Computed values

Compound; Space group; Case; Method; Remark; Result
PbCdSn2Te3Se; Pmmm, No. 47; -; DFT-PBEsol; -; formation energy -0.33 eV/atom
ScAgZn2; Fm-3m, No. 225; neutral Ag vacancy, 32-site supercell, all Δμ = 0 relative to the elemental phases; PET-OMAD-S (machine-learned potential); -; formation energy 1.98 eV
SnGe2C3Si2; P1, No. 1; -; DFT-PBEsol; -; "longitudinal speed of sound in a polycrystal 7.304 km/s; transverse speed of sound in a polycrystal 4.400 km/s; elastic Debye temperature 597.0 K"
Hg8N4I3Cl; P-3m1; -; DFT-PBEsol; -; mean electron effective mass 0.24 m_e
ordered Rb0.2K0.8F; C2/m, No. 12; (110) face, 10.8 Å thick; DFT (LDA); -; electron affinity 1.32 eV
Hf4Ga2S; P-1, No. 2; -; DFT-PBEsol; -; density of states within about 0.4 eV of the Fermi level 0.585 states/eV per atom
SnSiTe3; P-1, No. 2; Sb-for-Te substitution (site 2 of 3), site fraction 1/18; PET-MAD-S 1.6 (machine-learned potential); -; substitution energy 1.26 eV
Fe2AgS3; P2_1/c, No. 14; (001) face, 10.6 Å thick; PBEsol+DMFT; -; "largest lasting moment of a d shell in the paramagnet 2.216 μB; largest instantaneous moment of a d shell 2.595 μB"
Sr4Mg2Bi3P; Cm, No. 8; -; DFT (r2SCAN); -; "mean distance from Bi to its 2 nearest neighbours 2.986 Å; mean distance from P to its 2 nearest neighbours 2.673 Å"
CrZrCN; R3m, No. 160; (11-20) face, 4.7 Å thick; HSE12s; "not the ground state; doubtful: this k-mesh is coarse for a metal"; work function 3.66 eV
Cs2Pt2NiSe4; Fmmm, No. 69; (110) face, 5.7 Å thick; DFT (r2SCAN); -; electron affinity 3.57 eV
Cr5Mn; C2/m, No. 12; -; PET-OMat-S (machine-learned potential); -; lowest optical phonon at the zone centre (negative if imaginary) 149.8 cm⁻¹